DFT results

compound; theory; volume increase due to the dopant [Å3]; residual energy after dopant removal [eV]; magnitude of the residual volume change after removing the dopant [Å3]
As for Ge in plane 3 (site 4, with 1 Ti, 1 Ge and 3 Si as neighbours) at a contact of amorphous Ti0.33(Si,Ge)0.67 on Si0.5Ge0.5, sample 4; DFT-r2SCAN; 0.750; 0.00060; 0.22
a-Ti₀.₆₂(Si,Ge)0.38/Si₀.₅Ge₀.₅ contact sample #2 with Si-site P (plane 2, site #3, neighbors 1 × Ti, 2 × Ge, 2 × Si); DFT-r2SCAN; 6.84; 0.00048; 0.33
amorphous Ti₀.₅₀(Si,Ge)0.50 contact on Si₀.₅Ge₀.₅ (sample 10) with S next to 3 Ti, 1 Ge and 3 Si atoms at void site 3 of the film; DFT-r2SCAN; 6.19; -0.0020; 0.32
Si₀.₅Ge₀.₅ contacted by an amorphous Ti₀.₃₃(Si,Ge)0.67 film containing indium on germanium site 6 (adjacent to 3 Ti, 1 Ge and 2 Si, sample 3); DFT-r2SCAN; -0.210; 0.00018; 0.10
sample 4 of Si₀.₅Ge₀.₅ contacted by amorphous Ti₀.₅₀(Si,Ge)0.50 with the Si atom at site 1 of plane 3 (adjacent to 3 Ge and 1 Si) replaced by Al; DFT-r2SCAN; -0.477; 0.00093; 0.65
P in a void of the film (site 3, with 4 Ti and 4 Si as neighbours) at a contact of amorphous Ti0.50Si0.50 on Si, sample 17; DFT-r2SCAN; 11.6; 0.00021; 0.069
S-on-Si substitution with 3 Ti and 3 Si neighbours in the film of the a-Ti₀.₅₀Si₀.₅₀-on-Si contact (site 1, sample 13); DFT-r2SCAN; -6.71; -9e-05; 0.044
Sb-for-Si substitution in layer 2 of a-Co₀.₅₀Si₀.₅₀/Si interface sample 2 (site 4, NN: 1 Co + 4 Si); DFT-r2SCAN; 9.53; 0.00021; 0.099